DFT results

DFT (r2SCAN) gives the (100) surface of HfTi2N (Cmmm) an adsorption energy E_ads of F at the r2SCAN level of -2.958 eV. hybrid DFT (HSE06) gives RuSbS (P21/c) a calculated smallest direct gap of 1.74 eV.